Calculated properties

r2SCAN+rVV10 run on unsupported (-111) nanosheet comprising 6 cationic layers of m-HfO2 (P21/c), bare, doped with 1 Y for Hf and 1 interstitial H per 44 Å² cell, dopants in the outermost cation layer (remark: this method missed its lab check) finished: E_seg (vs. film center, negative = favorable) = -1.960 eV per Y
LDA on r2SCAN+rVV10 geometries run on freestanding (101)-oriented tetragonal ZrO2 (P42/nmc) thin film with a thickness of 6 cation layers, 3.6 × 3.6 × 5.2 Å cell setting, bare surfaces, 2 Zr replaced by Y in the 2nd cation layer and 1 O removed from the slab per 45 Å² cell (remark: the same calculation in r2SCAN+rVV10 missed its lab check; the doped film is only metastable with the dopants in the middle) finished: E_seg (vs. film center, negative = favorable) = -0.405 eV per Y
r2SCAN+rVV10 run on unsupported (-111) nanosheet comprising 6 cationic layers of m-Hf0.5Zr0.5O2 (P21/c), Hf and Zr in alternate planes, bare, doped with 2 Y for Hf and 1 O vacancy per 44 Å² cell, dopants in the second cation layer (remark: this method missed its lab check; includes a move of the O vacancy to the surface) finished: E_seg (vs. film center, negative = favorable) = -0.533 eV per Y